At the r2SCAN meta-GGA level, Ca2RhF8 (C2/m) shows a dNN(Rh–F) of 1.87 Å and a dNN(Ca–F) of 2.23 Å.